Computed values

Ru2CoNiSi8 [R3m], at 4 GPa
functional: GGA-PBE
cell volume per atom: 14 Å³ per atom